Simulation summary

Formula & Case & Functional & Remark & Result \\
\hline
gaseous SnCl2(NEt2) & name: dichloro(diethylamido)tin & ωB97X-D3(BJ) & - & stockholder (Hirshfeld) charge on Sn 0.31 e; lowest Hirshfeld partial charge on any Cl atom -0.30 e; max. Hirshfeld charge on one Cl atom -0.28 e; Hirshfeld partial charge on the diethylamino group 0.27 e; Hirshfeld spin population on the Sn atom 0.01; lowest Hirshfeld atomic spin density among the Cl atoms 0.00 \\
gaseous SnCl2(PMe3)⁻ & doublet, anion of: dichloro(trimethylphosphine)tin & ωB97X-D3(BJ) & - & stockholder (Hirshfeld) charge on Sn -0.06 e; lowest Hirshfeld partial charge on any Cl atom -0.52 e; max. Hirshfeld charge on one Cl atom -0.49 e; Hirshfeld charge on the trimethylphosphine ligand 0.08 e; Hirshfeld spin population on the Sn atom 0.80; lowest Hirshfeld atomic spin density among the Cl atoms 0.03 \\
gaseous Sn(iPr)(NMe2)2⁻ & singlet, anion of: bis(dimethylamido)(isopropyl)tin & ωB97X-D3(BJ) & - & stockholder (Hirshfeld) charge on Sn 0.14 e; Hirshfeld charge q(iPr) -0.33 e; lowest charge on any dimethylamino ligand from Hirshfeld population analysis -0.41 e; max. Hirshfeld charge per NMe₂ ligand -0.40 e \\
gaseous SnHMe2⁻ & singlet, anion of: hydridodimethyltin & ωB97X-D3(BJ) & - & stockholder (Hirshfeld) charge on Sn -0.17 e; q$_{Hirshfeld}$(terminal H on central Sn) -0.20 e; Hirshfeld partial charge on each Me ligand -0.32 e \\
gaseous SnH3(SiMe3)⁻ & doublet, anion of: trihydrido(trimethylsilyl)tin & ωB97X-D3(BJ) & the ion is at best metastable & stockholder (Hirshfeld) charge on Sn -0.11 e; minimum q$_{Hirshfeld}$ among terminal H ligands of the central Sn atom -0.20 e; most positive charge from Hirshfeld population analysis for a terminal hydrogen attached to the tin centre -0.16 e; Hirshfeld charge on the trimethylsilyl ligand -0.36 e; Hirshfeld spin population on the Sn atom 0.41; lowest integrated spin density of one terminal H on the central Sn (Hirshfeld partitioning) 0.00 \\
gaseous SnCl3(acac)⁺ & doublet, cation of: (acetylacetonato)trichlorotin & ωB97X-D3(BJ) & - & stockholder (Hirshfeld) charge on Sn 0.64 e; lowest Hirshfeld partial charge on any Cl atom -0.12 e; max. Hirshfeld charge on one Cl atom -0.09 e; Hirshfeld charge of the acetylacetonate ligand 0.66 e; Hirshfeld spin population on the Sn atom 0.01; unpaired spin population on each chlorine from Hirshfeld analysis 0.00 \\
gaseous SnCl3(OSiH3)⁻ & doublet, anion of: trichloro(siloxo)tin & ωB97X-D3(BJ) & - & stockholder (Hirshfeld) charge on Sn 0.42 e; lowest Hirshfeld partial charge on any Cl atom -0.35 e; max. Hirshfeld charge on one Cl atom -0.30 e; Hirshfeld charge on the siloxo ligand -0.43 e; Hirshfeld spin population on the Sn atom 0.45; lowest Hirshfeld atomic spin density among the Cl atoms 0.09 \\
gaseous Sn(OEt)⁻ & triplet, anion of: ethoxotin & ωB97X-D3(BJ) & - & stockholder (Hirshfeld) charge on Sn -0.51 e; net Hirshfeld charge on the ethoxide ligand -0.49 e; Hirshfeld spin population on the Sn atom 1.85; spin population on the ethoxido ligand from Hirshfeld analysis 0.15 \\
gaseous SnMe3(OAc) & name: (acetato)trimethyltin & ωB97X-D3(BJ) & - & stockholder (Hirshfeld) charge on Sn 0.59 e; least positive partial charge on a single methyl ligand from Hirshfeld population analysis -0.11 e; highest signed partial charge on one Me ligand (Hirshfeld partitioning) -0.09 e; Hirshfeld charge on the acetato ligand -0.30 e \\
gaseous SnCl3(NEtMe)⁺ & doublet, cation of: trichloro(ethylmethylamido)tin & ωB97X-D3(BJ) & the ion is at best metastable & stockholder (Hirshfeld) charge on Sn 0.65 e; Hirshfeld (stockholder) charge of each Cl atom -0.07 e; Hirshfeld charge on the NEtMe ligand 0.55 e; Hirshfeld spin population on the Sn atom 0.03; unpaired spin population on each chlorine from Hirshfeld analysis 0.01; Hirshfeld spin on the ethylmethylamide ligand 0.97 \\
gaseous SnI4⁻ & doublet, anion of: tin tetraiodide & ωB97X-D3(BJ) & - & stockholder (Hirshfeld) charge on Sn 0.21 e; lowest Hirshfeld partial charge on any I atom -0.31 e; max. Hirshfeld charge on one I atom -0.30 e; Hirshfeld spin population on the Sn atom 0.19; lowest Hirshfeld atomic spin density among the I atoms 0.20; maximum Hirshfeld atomic spin population for I 0.21 \\
gaseous SnMe2(NMe2)⁻ & singlet, anion of: (dimethylamido)dimethyltin & ωB97X-D3(BJ) & - & stockholder (Hirshfeld) charge on Sn 0.03 e; least positive partial charge on a single methyl ligand from Hirshfeld population analysis -0.31 e; highest signed partial charge on one Me ligand (Hirshfeld partitioning) -0.30 e; NMe₂ fragment Hirshfeld charge -0.43 e \\